- F⁻-induced scission of the Hf–O bond of HfF$_{3}$-OSi(OH)$_{3}$ (a model cluster for Hf silicate) in water, pathway with the entering group first bound to the metal, at 1 M etchant with 3 more explicit waters: ωB97M-V/C-PCM//B3LYP-D4 (remark: this method missed its lab check; includes the metal's uptake of water; the metal may hold too few waters; forms with a further bridge, which can be much lower, were left out) Gibbs free energy of TS3 (Hf-O bond cleavage) relative to the separated reactants at 25 °C -122.9 kJ/mol
- N* on Mo(321) with 12.6 pre-adsorbed NH* per nm², A = 1.11 nm²: rev-vdW-DF2 (remark: this method missed its lab check on clean surfaces) E$_{form}$ using NH$_{3}$ gas and H$_{2}$ gas as references -0.46 eV, ΔΔE_ads vs. clean surface (positive = weaker binding) 0.39 eV
- gaseous Ni(CO)4, name: tetracarbonylnickel: r2SCAN-D4//ωB97X-D3(BJ) (remark: the ion is at best metastable) adiabatic electron affinity 0.49 eV
- β-gallium oxide, Sn$_{\mathrm{Ga}}$–V$_{\mathrm{O}}$, on an Ga site with 6 O neighbours (mean 2.00 Å) and an O site with 4 Ga neighbours (mean 2.01 Å), total moment 1 μB at q = +2 and 0 μB at q = +1, metastable geometry at q = +2 and +1: DD-r2SCAN + one-dimensional multiphonon theory with HSE06 coupling (remark: one charge is never the lowest (negative U); the pair isn't bound at some charges; from an extrapolated curve; such values missed their lab check badly, and real capture can be far faster) electron capture cross section by direct multiphonon emission at room temperature for the defect in charge state +2 2.8e-15 cm²